First-principles data

crystal  symmetry  case  method  surface energy [J/m²]
rutile GeO2(110) slab  P42/mnm, #136  9.4 Å thick film  PBEsol  1.12
ordered Ga0.75Al0.25Sb(010) slab  Cm, #8  8.7 Å thick film  MACE-MPA-0 (machine-learned potential)  0.45